Simulation summary

DFT-r2SCAN run on oxygen-vacancy–nitrogen complex near the interface of SiO₂-capped polar GaN, interface 1, GaN (0001) (Ga face)/amorphous SiO₂, d = 0.7 Å into the SiO₂ (remark: one site in one model; not checked against measurements) finished: energy of reaction for passivation, with the atomic chemical potential fixed by N₂ molecules and EF at the centre of the GaN band gap (negative if energy is released) = -0.44 eV, defect passivation reaction energy from NH₃ evolving 3/2 H₂, exothermic negative, EF at midgap of GaN = 0.55 eV
DFT-HSE06 run on vacant O site with N introduced at the defect near the boundary between Al₂O₃ and (001)-oriented Si, 0.2 Å into amorphous Al₂O₃ from interface 1, the upper Si(001) face against Al₂O₃ (remark: one site in one model; not checked against measurements) finished: defect passivation energy with chemical potentials set by N₂ molecules (Fermi energy at Si midgap, negative if exothermic) = -1.38 eV, reaction energy for passivation by NH₃ with release of 3/2 H₂ (EF at Si mid-gap, negative = exothermic) = -0.27 eV